Computed values

the gas-phase protolysis SiH4 + HI → SiH3I + H2
functional: ωB97M-V//ωB97X-D3(BJ)
Eckart transmission coefficient for the highest-energy transition state at 100 °C: 1.6
Eckart transmission coefficient for the highest-energy transition state at 200 °C: 1.3
Eckart transmission coefficient for the highest-energy transition state at 300 °C: 1.2
Eckart transmission coefficient for the highest-energy transition state at 400 °C: 1.1

a-HfO₂ with a surface OH coverage of 6.7 per nm², reaction Ru(dmpd)2 → Ru(dmpd)* + dmpd* (Ru(dmpd)2 = bis(2,4-dimethylpentadienyl)ruthenium), 1.19 nm² supercell, gas pressure 10 Pa
functional: transition-state theory on optB88-vdW//r²SCAN+rVV10
remark: r2SCAN+rVV10 missed its lab check on sticking probabilities; a lower path may exist; crowded by its periodic images; one patch of a glass that a learned potential made; other bonds change too; the saddle may be that of another motion; with estimated vibrations
log10(k/s⁻¹) from the adsorbed state at 250 °C: -15.6

aqueous [Co(S2O3)(H2O)5], octahedral, quartet, ligand bound by 1 S; ligand, in any protonation state: thiosulfate
functional: B3LYP-D4/C-PCM with no outer waters
largest harmonic vibrational wave number ν̃: 3828 cm-1

α-cristobalite SiO2(101) with 4.9 single silanols per nm², reaction O-AlMe(OiPr)* + H2O + H2O → O-Al(OH)(OiPr)* + CH4 + H2O (co-reactant's ligand exchange; following O-H* + AlMe2(OiPr) → O-AlMe(OiPr)* + CH4; the grafted Al is bonded to one O and one OH of the surface), 1.63 nm² cell
functional: RPBE//r²SCAN+rVV10
remark: not checked against measurements
coadsorption energy of the two molecules prior to reaction (negative when bound): -0.98 eV
energy of reaction between isolated reactants and isolated products: -1.39 eV
E(separated products, best site found) − E(separated reactants): -1.38 eV
reaction energy excluding product desorption (separated reactants to adsorbed products): -1.56 eV
overall ΔE for desorbing the two volatile by-products: 0.17 eV

H/Si(100)-(2×1) (1 H per dimer atom) vs a-SiO₂ (OH density 4.1 nm⁻²), initial uptake of tricarbonyl(trimethylenemethane)ruthenium after the inhibitor acetic acid (100 Pa; a full layer wherever it stays), p_precursor = 10 Pa
functional: transition-state theory on rev-vdW-DF2//r²SCAN+rVV10 (no better than guessing on published processes)
remark: this method missed its lab check on sticking probabilities; first steps on ideal surfaces, not a film's selectivity; one patch of a glass that a learned potential made; the limits are for a further step that takes 1 s or no time; the reference surface relaxed to a lower form; the slab has a lower form; this approach missed its lab check on selectivity; uptake on H-terminated Si is rough; uptake on SiO2 may be too high
lower limit of log₁₀[r_uptake(H-terminated Si)/r_uptake(SiO₂)] at 150 °C: 2.9
upper limit at 150 °C of log10(uptake rate on H-terminated Si / uptake rate on SiO₂): 4.2

AlN in P6₃mc, ordered substitutional alloy with Sc occupying 1/2 of the Al sites, wurtzite, charge-neutral AlScN₂ supercell, space group P3m1, Sc occupying entire (0001) planes
functional: GGA-PBEsol
average lattice parameter a referred to the host unit cell: 3.327 Å
mean c lattice constant per host cell: 5.103 Å

wurtzite GaN in P63mc, Fe on Ga's site next to interstitial N, charge -1, Cs symmetry, local vibrational mode: the highest of 3, mainly a stretch of N-N
functional: r²SCAN
ν_harm(¹⁵N) − ν_harm(¹⁴N) for isotopic substitution of the defect N: -18.5 cm-1
Δω_harm (¹⁴N → ¹⁵N, one N at 1.40 Å from the defect N): -18.3 cm-1

CH₂CHCCH₂O* + O* → CHCHCCH₂O* + OH* on Ru(10-11)
functional: r²SCAN+rVV10//rev-vdW-DF2
remark: the same calculation in rev-vdW-DF2 missed its lab check
E_act vs. separately adsorbed reactants: 1.31 eV